Simulation summary

Within PET-OMat-S (machine-learned potential), Mg4Mn4Si3Ge (space group I4mm) (+1.5% uniaxial strain along [110], other dimensions held) (remark: not the ground state) is found to have an energy relative to the unstrained cell of 1.488 meV/atom and a uniaxial stress, positive in tension of 2.035 GPa.
Within r2SCAN meta-GGA, ordered CsCuTe0.75Se0.25 (space group Cm, no. 8) (-1.5% uniaxial strain along [100]) is found to have an energy relative to the unstrained cell of 0.488 meV/atom and a uniaxial stress, positive in tension of -0.251 GPa.
WZ InAs (+1.6% uniaxial strain along [0001]) was studied in vdW-DF2, where its energy relative to the unstrained cell equals 1.771 meV/atom and its uniaxial stress, positive in tension equals 1.122 GPa.
ordered In0.8Al0.2P0.8As0.2 (space group Imm2, no. 44) (-1.5% biaxial strain in the (010) plane) was studied in DFT (PBEsol), where its energy relative to the unstrained cell equals 4.611 meV/atom and its mean in-plane stress, positive in tension equals -1.997 GPa.
Within PET-MAD-S 1.6 (machine-learned potential), Mg2CdSc6In3 (space group C2/m, no. 12) (+1.2% biaxial strain in the (100) plane) is found to have an energy relative to the unstrained cell of 1.773 meV/atom and a mean in-plane stress, positive in tension of 1.054 GPa.
Within AM05, stannite Cu2CdGeSe4 (space group I-42m) (+1.6% uniaxial strain along [100]) is found to have an energy relative to the unstrained cell of 0.693 meV/atom and a uniaxial stress, positive in tension of 0.604 GPa.
wurtzite GaP (+1.5% biaxial strain in the (10-10) plane) was studied in optB88-vdW, where its energy relative to the unstrained cell equals 4.691 meV/atom and its mean in-plane stress, positive in tension equals 2.483 GPa.
Within vdW-DF3-opt2, Si3Ge2Sn (space group I-4m2, no. 119) (-2.4% uniaxial strain along [001]) is found to have an energy relative to the unstrained cell of 3.744 meV/atom and a uniaxial stress, positive in tension of -2.071 GPa.
Within r2SCAN meta-GGA, SnSi5 (space group I-4m2, no. 119) (+3.6% uniaxial strain along [110]) is found to have an energy relative to the unstrained cell of 10.22 meV/atom and a uniaxial stress, positive in tension of 4.186 GPa.
inverse perovskite Ti3InN (+2% biaxial strain in the (001) plane) was studied in DFT-LDA, where its energy relative to the unstrained cell equals 5.306 meV/atom and its mean in-plane stress, positive in tension equals 3.466 GPa.
Na2LiInBr2Cl4 (space group P1, no. 1) (-0.8% uniaxial strain along [100]) was studied in DFT (PBEsol), where its energy relative to the unstrained cell equals 0.154 meV/atom and its uniaxial stress, positive in tension equals -0.234 GPa.
Within r2SCAN meta-GGA, MgBe2SeS2 (space group Cc, no. 9) (-1.2% uniaxial strain along [001]) is found to have an energy relative to the unstrained cell of 0.836 meV/atom and a uniaxial stress, positive in tension of -1.246 GPa.
ordered Ga0.5Al0.5N (space group P4/mmm, no. 123) (+1.5% uniaxial strain along [100]) was studied in PET-MAD-S 1.6+D3(BJ) (machine-learned potential), where its energy relative to the unstrained cell equals 2.851 meV/atom and its uniaxial stress, positive in tension equals 6.856 GPa.
Within GFN1-xTB (tight binding), 2H-WSe2 (space group P63/mmc) (+3% uniaxial strain along [11-20], other dimensions held) is found to have an energy relative to the unstrained cell of 8.862 meV/atom and a uniaxial stress, positive in tension of 4.792 GPa.
Within SevenNet-l3i5 (machine-learned potential), CsInW2O8 (space group P-3m1, no. 164) (-2% biaxial strain in the (10-10) plane) is found to have an energy relative to the unstrained cell of 1.922 meV/atom and a mean in-plane stress, positive in tension of -0.755 GPa.
Within PET-OMat-S (machine-learned potential), LaGe5 (space group Immm, no. 71) (+1.5% biaxial strain in the (100) plane) is found to have an energy relative to the unstrained cell of 3.240 meV/atom and a mean in-plane stress, positive in tension of 1.643 GPa.